DFT results

crystal & space group & case & method & remark & result \\
\hline
Cu(P(CH3)3)Cp adsorbed on Al-terminated θ-CuAl2(001) precovered with 3.3 (Cp) per nm² & - & in-plane cell area 1.83 nm² & r²SCAN+rVV10//rev-vdW-DF2 & the same calculation in rev-vdW-DF2 missed its lab check on clean surfaces; the search may have missed a lower arrangement of the layer & formation energy (against Cu(P(CH3)3)Cp(g)) -0.71 eV \\
substrate-free HfO2 film 5 cation layers thick, cut parallel to the (111) plane of the cubic Fm-3m crystal & - & substitutional NH on O sites, 2 per side per 44 Å² cell & r²SCAN+rVV10 & not checked against measurements; the film left that phase as it relaxed, and what it became depends on the search & cation interlayer distance d_1,2, counted from the surface and averaged over the two sides of the slab 2.918 angstrom; cation interlayer distance d_2,3, counted from the surface and averaged over the two sides of the slab 2.956 angstrom \\
substitutional Sn on the Ni sublattice at the Σ9 (221)/[1-10] STGB in CsCl-type NiAl & - & area per solute atom of 0.74 nm² & PBEsol & not checked against measurements; the cut leaves faces that lie above the crystal's plain ones & Rice-Wang change in cleavage work per impurity atom (negative when embrittling), impurity at its minimum-energy site on either cleaved surface -2.80 eV \\
vacuum-separated Hf0.5Zr0.5O2 (001) slab containing 6 cation planes and constructed from the non-centrosymmetric orthorhombic structure (space group Pca2_1) & - & 1 H2O adsorbed per side and 1 H⁺ moved to the negative side from the positive side for every 26 Å², alternately stacked Hf and Zr planes, polar direction parallel to c & r²SCAN+rVV10 & not checked against measurements; rough, as the bare film leaves this phase & total adsorption energy E_ads of H2O per cell, referenced to the clean film (negative = exothermic) -3.026 eV \\
wurtzite ZnO & P63mc & Os on Zn's site, charge +3, spin 1/2, about Cs symmetry, nucleus: O with 4 Zn at 1.93 to 1.99 Å, 3.94 Å from the atom with the most spin, mean of 2 alike & r²SCAN on HSE06 geometries & - & oxygen-17 quadrupole coupling constant (QCC) -0.44 MHz; spin-up minus spin-down electron count in the atom's Voronoi cell 0.005 electrons \\
(Zn, Zr) co-doped layered hexagonal Al0.75Sc0.25N with 8.33% Zn and 8.33% Zr on the cation sites, layers held flat & - & fully relaxed Al28Sc12Zr4Zn4N48 supercell, one special quasi-random structure & PBEsol & not checked against measurements & unit-cell parameter a 3.450 angstrom; c 4.340 angstrom \\
hydroxylated α-Al2O3(0001), with 15.3 bridging OH per nm² & - & S atom (in a molecule with no bond to the surface; bonded to H and C; accepting an H bond from O, donating an H bond to O) of intact adsorbed PhSH, coverage 0.73 per nm² & PBEsol ΔSCF on r²SCAN+rVV10 geometries & not checked against measurements & core-level S 2p3/2 binding-energy shift (relative to S bonded to H and C in gaseous PhSH) -1.54 eV \\
reaction 2 Ni(PF3)4(g) + 27 AlH3(N(CH3)3)(g) → Ni2Al3(s) + 24 AlF(g) + 27 N(CH3)3(g) + 57/2 H2(g) + 8 PH3(g) & - & - & RPBE//rev-vdW-DF2 & this method missed its lab check, putting depositions too far uphill & electronic reaction energy ΔE_r 3.86 eV; reaction free energy ΔG(T = 200 °C, p_i = 1 bar for each gas) -37.35 eV; reaction free energy ΔG(T = 300 °C, p_i = 1 bar for each gas) -45.36 eV; reaction free energy ΔG(T = 400 °C, p_i = 1 bar for each gas) -53.35 eV \\
clean β-Ga2O3(010) surface & - & etch step *OH + *OH → *O + H2O(g) (H2O forming from OH and a neighbouring OH; once the site has reacted with 2 HF), simulation cell of 1.37 nm² & HSE06-D3(BJ)//r²SCAN+rVV10 & not checked against measurements; the initial surface may have a lower form; the product is barely a minimum; the surface is metastable, as it has a lower form & reaction energy with the products still on the surface, before desorption 1.78 eV \\
α-cristobalite SiO2(101) with 4.9 single silanols per nm² & - & reaction Sn-O-H* + ZrCl4 → Sn-O-ZrCl3* + HCl (next cycle's ligand exchange; following O-H* + SnCl4 → O-SnCl3* + HCl and then O-SnCl3* + H2O → O-SnCl2(OH)* + HCl and then O-SnCl2(OH)* + H2O → O-SnCl(OH)2* + HCl and then O-SnCl(OH)2* + H2O → O-Sn(OH)3* + HCl; the grafted Sn is bonded to one O and one OH of the surface), 1.63 nm² cell & HSE06-D3(BJ)//r²SCAN+rVV10 & not checked against measurements; includes a rearrangement of the surface; the starting surface has a lower form & ΔE_ads of the pre-reaction complex (negative when bound) -1.85 eV \\
aqueous cleavage of the Hf-O bond of Hf(OH)3-OTi(OH)3 (a cluster model of doped or mixed HfO2) by acid hydrolysis with H3O⁺ & - & with 3 extra water molecules treated explicitly, 1 mol L⁻¹ etchant, via hydrolysis & ωB97M-V/C-PCM//B3LYP-D4 & this method missed its lab check; includes the metal's uptake of water; the metal may hold too few waters; forms with a further bridge, which can be much lower, were left out & ΔG‡ (Hf–O cleavage, 25 °C, vs. separated reactants) -30.7 kJ mol⁻¹ \\
gas-phase abstraction from WOF4 by SiH3 to form WOF3 and SiH3F & - & - & transition-state theory with Eckart tunneling on ωB97M-V//ωB97X-D3(BJ) & not checked against measurements; a lower saddle may exist; strong spin-orbit coupling is left out & log₁₀ of the second-order rate constant (cm³ molecule⁻¹ s⁻¹) in the infinite-pressure limit at 100 °C -16.7; log₁₀ of the second-order rate constant (cm³ molecule⁻¹ s⁻¹) in the infinite-pressure limit at 200 °C -16.0; log₁₀ of the second-order rate constant (cm³ molecule⁻¹ s⁻¹) in the infinite-pressure limit at 300 °C -15.5; log₁₀ of the second-order rate constant (cm³ molecule⁻¹ s⁻¹) in the infinite-pressure limit at 400 °C -15.1 \\
Nb(CH3)Cl4···Ga(CH3)2Cl product complex formed by gas-phase ligand exchange between NbCl5 and Ga(CH3)3 & - & multiplicity: singlet & ωB97X-D3(BJ) & - & d(Ga–Cl) for the bond formed by the reaction 2.36 angstrom; Ga-Cl Mayer bond order (bond formed by the reaction) 0.51 \\
a 2-atom Zn cluster on monolayer 1T-HfS2 & - & lowest form found, unreacted with the surface & rev-vdW-DF2 & the same calculation in r2SCAN+rVV10 missed its lab check & binding energy per atom relative to isolated adatoms (positive = bound) 0.07 eV; energy to remove one atom from the cluster as an isolated adatom 0.13 eV; ΔE per atom relative to bulk metal 0.88 eV; binding energy per atom relative to free atoms (positive = bound) 0.23 eV \\
tetragonal P42/nmc ZrO2 with Gd substituting 12.5% of the cation sites and charge-compensating vacancies on 3.12% of the O sites & - & film constrained in plane to the (001) net of the polar phase, biaxially strained by +2%, own lowest-energy orientation, alloy modeled by one Zr28Gd4O62 SQS & r²SCAN+rVV10 & the tetragonal cell is distorted, and is tetragonal only on average & effective coordination number of gadolinium 7.2; mean Gd bond length 2.368 angstrom; effective coordination number of zirconium 6.1; mean Zr bond length 2.135 angstrom; effective coordination number of oxygen 3.2; mean O bond length 2.154 angstrom \\
oxygen interstitial defect in amorphous In-Ga-Zn oxide of metal composition In:Ga:Zn = 3:1:1 & - & at a site where it relaxes in charge state 0 to a peroxide ion, with O–In bonds of 2.26, 2.29 and 2.31 Å on one O and 2.27 and 2.28 Å on the other & HSE06 (relaxed in HSE06) & a learned potential made the glass; not checked against measurements, and a related check on crystals missed; one site in one model; includes a lasting rearrangement of the glass & effective U parameter (correlation energy) -0.48 eV \\